First-principles data

At the DFT (PBEsol) level, a foreign Mn atom on the (100) crystal face of Cu (Fm-3m) (surface: vicinal (9 -1 1), unreconstructed, step direction: [011], terrace width: 11.4 Å, coverage: 1 Mn per 7.6 Å of step, site: step-attached adatom) shows a magnetic moment on the Mn atom of 4.1 Bohr magnetons.